Calculated properties

Compound  Space group  System  Functional  Remark  Result
amorphous carbon-doped silicon oxide (SiCOH) with a methyl/Si molar ratio of two thirds (represented by Si27C18O45H54)  -  reaction Si-CH3 + H2O → Si-OH + CH4 of one molecule with one Si-CH3 bond, site selected as typical, Si–C distance 1.83 Å, first shell of 3 O and 1 C for the attacked Si, 3 H and 1 Si for the leaving C, Si–C–neighbor angles 108°, 111°, 113°  r2SCAN+rVV10  the glass is a bond-switching model  change in zero-point energy on forming the prereaction complex from the gas-phase molecule and the empty glass 0.08 eV; zero-point energy (ZPE) contribution to the transition state energy, referenced to the isolated molecule and the empty glass -0.02 eV; ΔE_ZPE for the reaction of the free gas with the empty glass, with the by-product removed to the gas phase 0.03 eV
interstitial O in amorphous In-Ga-Zn oxide (In:Ga:Zn = 3:2:1)  -  at a site where it rests at charge 0 as a peroxide ion, with O bonded to Ga at 1.97 Å, Ga at 2.02 Å, Zn at 2.15 Å, and O bonded to In at 2.18 Å, Zn at 2.24 Å, Fermi level at the conduction band minimum, against ½O2  HSE06  a learned potential made the glass; not checked against measurements, and a related check on crystals missed; a single hole may be bound too weakly; one site in one model  defect formation energy E^f[X^q] for q = -1 0.82 eV
indium zinc oxide (amorphous, 5 In per 1 Zn)  -  O atom (bonded to 3 In and 1 Zn at 2.15 to 2.24 Å), quenched sample no. 1, free of defects  LAK on r2SCAN geometries  such values missed their lab check; a learned potential made the glass  C_Q(¹⁷O) 1.88 MHz
In  I4/mmm  mode I cleavage on (101), body-centred tetragonal structure, cut between atomic planes 2.72 Å apart  r2SCAN  in r2SCAN the structure is unstable, or nearly so, even before it's strained  normal traction T_n at rigid opening δ = 1.05 Å 3.44 GPa; normal traction T_n at rigid opening δ = 1.4 Å 2.64 GPa; normal traction T_n at rigid opening δ = 1.9 Å 1.80 GPa; normal traction T_n at rigid opening δ = 2.6 Å 0.79 GPa; normal traction T_n at rigid opening δ = 3.6 Å 0.23 GPa